Simulation summary

Within r2SCAN meta-GGA, the (0001) surface plane of AuPt2 [P-3m1] (20.9 Å thick layer) is found to have an avg. NN distance r_NN of 2.803 Å, a vertical distance between the film's topmost and bottommost nuclei of 18.80 Å and a shortest interatomic distance of 2.802 Å.
Within DFT (PBEsol), BaZn2Al [R-3m] is found to have an elastic constant C13 of 21.17 GPa, an elastic constant C33 of 70.89 GPa, an elastic constant C44 of 15.47 GPa, a Poisson's ratio ν_H in the Hill approximation of 0.289, a polycrystalline longitudinal sound velocity of 3.817 km s⁻¹ and a polycrystalline shear wave velocity of 2.080 km s⁻¹.
V substituting for Cr in CrMnRh6 [P4/mmm] (1 in 4) was studied in DFT (PBEsol), where its average DOS within approximately ±0.4 eV of the Fermi level equals 0.975 states/eV per atom, its spin polarization P close to the Fermi level equals 30.16 %, its total spin magnetic moment of the cell equals 12.94 Bohr magnetons and its maximum local spin moment equals 2.978 Bohr magnetons.
Substitutional Sb on the S site (site 2 of 2) in TaHf2S4Se2 [P-3m1] (1 out of 16) was studied in TM, where its average DOS within approximately ±0.4 eV of the Fermi level equals 0.296 states/eV per atom.
Within r2SCAN meta-GGA, Pd6La2B [P-3m1] is found to have an a of 5.861 Å and a cell length c of 5.364 Å.
The (100) surface of BeCu2Br4 [I-42m] (14.0 Å film) was studied in sX-LDA, where its EA equals 3.48 eV.
Substitutional Zn on the Ga site in ordered LaIn0.5Ga0.5 [P4/mmm] (1 out of 8) was studied in r²SCAN+SOC, where its average DOS within approximately ±0.4 eV of the Fermi level equals 0.610 states/eV per atom.
Within HISS+SOC, the (110) surface plane of InTl4Br5 [I4/m] (14.6 Å thick layer) is found to have an EA of 2.88 eV.
Cu5ScY4 [P4/mmm] was studied in MACE-MPA-0 (machine-learned potential), where its mean atomic volume equals 20.5 A^3/atom.
Within DFT (PBEsol), a thin (111)-oriented layer of Al2Ti6C (about 14 Å thick, orientation given in the ordered crystal's axes, with indium in place of the outermost aluminum) is found to have a magnetic moment of 0.03 μB per atom.
Within r²SCAN+D3(BJ), the (100) surface plane of CuAgBaSb2 [P4/nmm] (7.1 Å thick layer) is found to have a vacuum work function of 3.97 eV.
A neutral N vacancy (site 2 of 8) in YInAl6N8 [Pm] (32-atom cell) was studied in r2SCAN meta-GGA, where its total spin magnetic moment of the cell equals 1 Bohr magnetons and its maximum local spin moment equals 0.111 Bohr magnetons.
Substitutional Au on the Mg site in Ag5MgCa [I-4m2] (1 out of 4) was studied in HSE06 hybrid DFT, where its average DOS within approximately ±0.4 eV of the Fermi level equals 0.283 states/eV per atom.
The (001) surface plane of Ru5Sc6Ge [Immm] (13.5 Å thick layer) was studied in HSE06 hybrid DFT, where its computed band-gap energy equals 0.00 eV.
Within HSE06 hybrid DFT, neutral interstitial H in FeSrO2Cl [C2/m] (supercell size: 30 atoms) (remark: not the ground state) is found to have a computed largest gap near E_F of 1.490 eV, a computed HOMO-LUMO gap of 0.971 eV, a total spin magnetic moment of the cell of 29 Bohr magnetons and a maximum local spin moment of 4.045 Bohr magnetons.
Mo2WO6 [P4_2/mnm] was studied in r²SCAN+rVV10, where its average DOS within approximately ±0.4 eV of the Fermi level equals 0.344 states/eV per atom.
Within SevenNet-0 (machine-learned potential), AlGa2BAs4 [R3m] is found to have an elastic constant C44 of 24.94 GPa, a Poisson's ratio ν_H in the Hill approximation of 0.309, a Vickers hardness H_V from an empirical formula of 4.363 GPa, a polycrystalline longitudinal sound velocity of 4.696 km s⁻¹, a polycrystalline shear wave velocity of 2.469 km s⁻¹ and a θ_D from elastic constants of 298.5 K.
The (11-20) surface plane of SnBa2Te3 [P-3m1] (9.5 Å thick layer) was studied in r2SCAN meta-GGA, where its valence band maximum below the vacuum level equals 4.08 eV.
FeMo2CrTa2 [C2/m] was studied in MS1 (remark: doubtful: it includes the strain energy of another functional's geometry), where its ΔE_f equals 0.07 eV per atom.
Within PET-MAD-S 1.6 (machine-learned potential), a neutral S vacancy (site 2 of 3) in ordered W0.25Mo0.75S0.75Te1.25 [Pm] (vs. pure elements, 24 atoms/cell) (remark: doubtful: it includes the strain energy of another functional's geometry) is found to have a ΔE_f of 3.22 eV.
Within DFT (PBEsol), a neutral Mg vacancy in Mg2NiAg [Fm-3m] (32-atom cell) is found to have an average DOS within approximately ±0.4 eV of the Fermi level of 0.451 states/eV per atom.
Within r2SCAN meta-GGA, Al substituting for In (4-fold site) in tetragonal InTe [I4/mcm] (1 in 16) is found to have an a of 8.606 Å, a cell length c of 7.161 Å, a mean dopant-site bond length (CN = 4) of 2.660 Å and a ΔV_atom/V_atom of -0.714 %.
Within BLYP, the (110) surface plane of MnV3 [Fm-3m] (8.2 Å thick layer) is found to have an average DOS within approximately ±0.2 eV of the Fermi level of 1.126 states/eV per atom.
Substitutional Zr on the Hf site in TiHfP [P31m] (1 out of 9) was studied in r²SCAN+rVV10 (remark: doubtful: it includes the strain energy of another functional's geometry), where its substitution energy E_sub equals -0.27 eV.